With r²SCAN, we obtain for Yb in dilute solid solution in AlB2-type NbB₂ (P6/mmm) a solution energy of Yb on the Nb site of -2.06 eV, a solution energy of Yb on the Nb site at saturation of -0.37 eV and a change in supercell volume on replacing one niobium atom with ytterbium of 3.5 Å³.